HISS predicts that interstitial H in amorphous InGaZnO4 (168-atom sample no. 8) (remark: a learned potential made the glass; not checked against measurements) has a position of the (+1/-1) defect level below the bottom of the conduction band (energetically most favourable site for each charge, hydride centres only at -1) of -0.58 eV and an E_CBM − ε(+1/-1), each charge state in its own ground-state site of -0.43 eV.